DFT results

[r²SCAN with semicore states] amorphous In-Ga-O with In:Ga = 3:1, O atom (bonded to 3 In and 1 Ga at 1.88 to 2.31 Å), defect-free, melt-quenched sample 4 (remark: such values missed their lab check; a learned potential made the glass): quadrupole coupling C_Q of ¹⁷O = 2.60 MHz